First-principles data

monoclinic zirconium dioxide, point defect Ni_i, defect charge +2, conc. 1E20 cm-3, w/o free-carrier scattering, directional avg.; r²SCAN + T-matrix and Boltzmann transport (remark: this method missed its lab check on dopants that give free carriers; the defect's scattering is probably a little low; the host's anharmonic force constants fit less well than usual); phonon thermal conductivity degradation (T = 300 K): 13 %; 1/κ_defective − 1/κ_pristine at 300 K: 13 m K/kW
4H-silicon carbide, point defect Ta_C, 4H, C(k) site, charge state +2, 1 unpaired electron, off-center Ta, free-carrier scattering neglected, defect concentration 1×10²⁰ cm⁻³, directionally averaged; PBEsol (partly with r²SCAN force constants) + T-matrix and Boltzmann transport (remark: the same calculation in r2SCAN missed its lab check on dopants that give free carriers; the defect's scattering is probably a little low; leaves out scattering by the defect's spin or reorientation; from a small supercell, whose images affect the defect strongly); phonon thermal conductivity degradation (T = 300 K): 80 %; 1/κ_defective − 1/κ_pristine at 300 K: 9.4 m K/kW
germanium, point defect Nb_Ge, charge 0, spin moment 1 μ_B, Nb off-site after relaxation, vacancy–interstitial-like geometry, n_def = 1×10^20 cm^-3; r²SCAN + T-matrix and Boltzmann transport (remark: this method missed its lab check; leaves out scattering by the defect's spin or reorientation; rough, as its electronic state depends on the k-points); phonon thermal conductivity degradation (T = 300 K): 55 %; 1/κ_defective − 1/κ_pristine at 300 K: 20 m K/kW